Simulation summary

An N atom (bonded to 2 C and Ta, and to Si of the surface; N-C 1.49 to 1.50 Å, N-Ta 2.38 Å, N-surface Si 1.85 Å) of intact adsorbed Ta(NMe2)5 on clean (0001) surface of β-Si$_{3}$N$_{4}$ (coverage 0.67 × 10¹⁴ cm⁻²) was studied in PBEsol ΔSCF on r2SCAN+rVV10 geometries (remark: not checked against measurements; the surface is metastable, as it has a lower form; at best metastable, as a reacted form is lower), where its N 1s core-level shift vs. N bonded to 2 C and Ta in gas-phase Ta(NMe2)5, averaged over 5 such atoms equals 1.98 eV. Within PBEsol ΔSCF on r2SCAN+rVV10 geometries, an N atom (in C7H12HfNO; bonded to 2 C and Hf) of the adsorbed product of the step O-Hf(C5H5)(NMe2)2* + H2O → O-Hf(C5H5)(NMe2)(OH)* + HNMe2 (earlier: HfCp(NMe2)3 binds at O-H and loses NMe2 as HNMe2) on α-cristobalite SiO$_{2}$ (101) with silanol number α$_{OH}$ = 4.9 nm⁻² (single silanols) (coverage 0.61 × 10¹⁴ cm⁻²) (remark: not checked against measurements; the product may have lower forms) is found to have a N 1s core-level shift (CLS) vs. N bonded to 2 C and Hf in gas-phase CpHf(NMe2)3, averaged over 3 such atoms of 0.58 eV. An N atom (bonded to 2 C and Mo) of intact adsorbed Mo(NtBu)2(NMe2)2 on bare Ru(0001) slab (coverage 0.63 × 10¹⁴ cm⁻²) was studied in RPBE ΔSCF on r2SCAN+rVV10 geometries (remark: not checked against measurements; partly dissociated, with a bond stretched by over 18%), where its core-level N 1s binding-energy shift (relative to N bonded to 2 C and Mo in gaseous Mo(NtBu)2(NMe2)2, after adding the adsorbate-free surface's work function) equals -0.34 eV. The (Ca$_{Ga}$–H$_{i}$) defect complex in wurtzite gallium mononitride (charge 0, atom: N with 1 H at 1.02 Å, 3 Ga at 2.00 to 2.01 Å and 1 Ca at 2.28 Å, 1.0 Å from the defect) was studied in HSE06 ΔSCF on r2SCAN geometries (remark: such values missed their lab check), where its N 1s XPS chemical shift relative to the defect-free host equals 0.94 eV. An N atom (bonded to 1 H at 1.01 Å and 2 Si at 1.76 to 1.77 Å; 2.4 Å from the defect's centre; 1.2 Å into the amorphous Si3N4 from the interface) at an N vacancy (charge -1; 2.2 Å into the amorphous Si3N4 from the interface) in a stack of Si$_{3}$N$_{4}$ film on the Si(111) substrate was studied in r2SCAN ΔSCF on HSE06 geometries (remark: atoms' shifts narrowly missed their lab check; one small model of the interface), where its N 1s core-level shift relative to the same atom in the defect-free structure equals -0.33 eV. The (Mg$_{Al}$–Sc$_{Al}$) defect complex in wurtzite aluminium nitride (charge -1, atom: N with 2 Al at 1.83 Å, 1 Sc at 2.00 Å and 1 Mg at 2.04 Å, 2.0 Å from the defect) was studied in HSE06 ΔSCF on r2SCAN geometries (remark: such values missed their lab check), where its N 1s XPS chemical shift relative to the defect-free host equals -1.45 eV. An N atom (bonded to 1 H at 1.03 Å, 2 Si at 1.90 to 1.91 Å and 1 Ga at 2.12 Å; 4.0 Å from the defect's centre; 1.4 Å into the amorphous Si3N4 from the interface at the metal face (0001) of Al0.25Ga0.75N) at a Ga dangling bond (backed by three N) (charge +1; 1.1 Å into the Al0.25Ga0.75N from the interface at the metal face (0001) of Al0.25Ga0.75N) in a stack of Si$_{3}$N$_{4}$ on the polar planes of Al$_{0.25}$Ga$_{0.75}$N was studied in HSE06 ΔSCF (remark: atoms' shifts narrowly missed their lab check; one small model of the interface), where its N 1s core-level shift relative to the same atom in the defect-free structure equals 0.48 eV. An N atom (in C4H13N2Si; bonded to 2 C and Si) of reacted SiH(NMe2)3 (split into C4H13N2Si (on Hf and O) and C2H6N (on Hf)) on bare monoclinic HfO2(001) (coverage 0.95 per nm²) was studied in HSE06 ΔSCF on r2SCAN+rVV10 geometries (remark: not checked against measurements; the surface is metastable, as it has a lower form; other products may be lower), where its N 1s CLS (ref.: N bonded to 2 C and Si in SiH(NMe2)3 gas) equals 0.27 eV. An N atom (in C12H31MoN4; bonded to C and Mo; one of 2 alike) of reacted Mo(NtBu)2(NMe2)2 (turned into C12H31MoN4 (with H from the slab, on O)) on Si(100)-(2×1), with one OH and one H on each dimer, and every OH on the same side of the row (coverage 0.42 per nm²) was studied in r2SCAN ΔSCF on r2SCAN+rVV10 geometries (remark: not checked against measurements; the surface is metastable, as it has a lower form; other products may be lower; less sure, as electrons probably drifted into a level that the hole pulls down), where its core-level N 1s binding-energy shift (relative to N bonded to C and Mo in gaseous Mo(NtBu)2(NMe2)2) equals -0.42 eV and its final-state (screening) part of the N 1s shift (relative to N bonded to C and Mo in gaseous Mo(NtBu)2(NMe2)2) equals -1.07 eV. Within r2SCAN ΔSCF on r2SCAN+rVV10 geometries, an N atom (in a molecule with no bond to the surface; bonded to H, C and Si; donating an H bond to O) of intact adsorbed SiH2(NHtBu)2 on hydroxyl-covered (0001) face of alpha-Al$_{2}$O$_{3}$ bearing 15.3 bridged OH groups per square nanometre (coverage 0.73 × 10¹⁴ cm⁻²) (remark: not checked against measurements) is found to have a core-level N 1s binding-energy shift (relative to N bonded to H, C and Si in gaseous SiH2(NHtBu)2) of -1.10 eV, an initial-state part of the N 1s shift (relative to N bonded to H, C and Si in gaseous SiH2(NHtBu)2) of -0.21 eV and a final-state (screening) part of the N 1s shift (relative to N bonded to H, C and Si in gaseous SiH2(NHtBu)2) of -0.89 eV. An N atom (bonded to 5 Ti at 2.05 to 2.10 Å; 2.2 Å from the defect's centre; 4.2 Å into the electrode from the electrode's outer plane) at a Ti vacancy (4.2 Å into the electrode from the electrode's outer plane) in a stack of m-HfO$_{2}$(010) with TiN(001) top and bottom electrodes and 3.7 additional O atoms per nm² was studied in r2SCAN ΔSCF (remark: atoms' shifts narrowly missed their lab check; one small model of the interface), where its N 1s core-level shift relative to the same atom in the defect-free structure equals -0.60 eV. An N atom (bonded to 2 C and Hf, and to Pd of the surface; one of 3 alike) of intact adsorbed HfCp(NMe2)3 on bare Pd(111) slab (coverage 0.95 × 10¹⁴ cm⁻²) was studied in PBEsol ΔSCF on r2SCAN+rVV10 geometries (remark: not checked against measurements), where its core-level N 1s binding-energy shift (relative to N bonded to 2 C and Hf in gaseous HfCp(NMe2)3, a mean over 3 such atoms, after adding the adsorbate-free surface's work function) equals 0.96 eV. An N atom (bonded to 3 Ga at 1.84 Å; 2.1 Å from the defect's centre; 6.1 Å into the GaN from the interface at the N face (000-1) of GaN) at a Ga vacancy (charge -3; 6.1 Å into the GaN from the interface at the Ga face (0001) of GaN) in a stack of Al$_{2}$O$_{3}$ on (0001)-oriented GaN was studied in HSE06 ΔSCF (remark: atoms' shifts narrowly missed their lab check; one small model of the interface; the glass has partly ordered), where its ΔE$_{B}$(N 1s) with respect to the mean E$_{B}$ inside the GaN without the defect equals -2.61 eV. Within r2SCAN ΔSCF, Be$_{B}$ in zincblende boron nitride (charge -1, atom: N with 3 B at 1.52 Å and 1 Be at 1.65 Å, 1.6 Å from the defect) (remark: such values missed their lab check) is found to have a N 1s XPS chemical shift relative to the defect-free host of -1.64 eV, an initial-state term of ΔE$_{B}$(N 1s) (defective minus perfect crystal) of -1.80 eV and a final-state contribution to the N 1s core-level shift relative to the perfect crystal of 0.16 eV. An N atom (bonded to 2 C and Hf) of intact adsorbed Hf(NEtMe)4 on bare MgO (100) substrate (coverage 0.71 × 10¹⁴ cm⁻²) was studied in PBEsol ΔSCF on r2SCAN+rVV10 geometries (remark: not checked against measurements), where its N 1s BE shift with respect to N attached to 2 C and one Hf in gas-phase tetrakis(ethylmethylamino)hafnium equals -1.00 eV. An N atom (in C6H18N3Ti; bonded to 2 C and Ti) of the adsorbed product of the step O-H* + Ti(NMe2)4 → O-Ti(NMe2)3* + HNMe2 on hydroxylated monoclinic ZrO$_{2}$ ($\bar{1}$11) facet with 4.5 μ-OH groups per nm² (coverage 0.75 × 10¹⁴ cm⁻²) was studied in r2SCAN ΔSCF on r2SCAN+rVV10 geometries (remark: not checked against measurements; the product may have lower forms), where its N 1s core-level shift with respect to N bound to 2 C and Ti in gaseous Ti(NMe2)4 equals -0.60 eV, its initial-state part of the N 1s shift (relative to N bonded to 2 C and Ti in gaseous Ti(NMe2)4) equals 0.40 eV and its final-state (screening) part of the N 1s shift (relative to N bonded to 2 C and Ti in gaseous Ti(NMe2)4) equals -1.00 eV. An N atom (bonded to 4 Ga at 1.94 to 2.08 Å; 3.1 Å from the defect's centre; 6.0 Å into the GaN from the interface at the N face (000-1) of GaN) at an N vacancy (charge -1; 6.0 Å into the GaN from the interface at the N face (000-1) of GaN) in a stack of Si3N4 on the polar faces of GaN was studied in r2SCAN ΔSCF on HSE06 geometries (remark: atoms' shifts narrowly missed their lab check; one small model of the interface), where its N 1s core-level shift relative to the same atom in the defect-free structure equals -0.46 eV. An N atom (bonded to 4 Ga at 1.93 to 1.97 Å; 3.2 Å from the defect's centre; 4.2 Å into the GaN from the interface at the Ga face (0001) of GaN) at an N vacancy (charge +1; 4.2 Å into the GaN from the interface at the Ga face (0001) of GaN) in a stack of pseudomorphic Al$_{0.25}$Ga$_{0.75}$N/GaN(0001) was studied in r2SCAN ΔSCF on HSE06 geometries (remark: atoms' shifts narrowly missed their lab check; one small model of the interface; the alloy is an ordered stand-in), where its ΔE$_{B}$(N 1s) with respect to the mean E$_{B}$ inside the GaN without the defect equals 0.40 eV. An N atom (in C4H12N2Zr; bonded to 2 C and Zr, and to Ga of the surface) of the adsorbed product of the step O-H* + O-Zr(NMe2)3* → (O)2Zr(NMe2)2* + HNMe2 (earlier: Zr(NMe2)4 binds at O-H and loses NMe2 as HNMe2) on amorphous InGaZnO4 with 6.9 OH per nm² (coverage 0.86 per nm²) was studied in PBEsol ΔSCF on r2SCAN+rVV10 geometries (remark: not checked against measurements; one small patch, and a learned potential made the glass; the surface is metastable, as it has a lower form; the product may have lower forms), where its core-level shift (CLS) of N 1s relative to N with 2 C and one Zr as bonded neighbours in the isolated Zr(NMe2)4 molecule equals 0.25 eV. An N atom (in NH2; bonded to 2 H, and to 2 Cu of the surface) of the adsorbed product of the step NH3 → NH2* + H* (NH3 dissociates at a bond to H) on bare Cu(100) slab (coverage 0.99 × 10¹⁴ cm⁻²) was studied in PBEsol ΔSCF on r2SCAN+rVV10 geometries (remark: not checked against measurements; the product may have lower forms), where its shift in N 1s core ionisation energy (binding energy plus adsorbate-free surface work function) relative to nitrogen attached to 3 H in NH$_{3}$ gas equals -3.17 eV.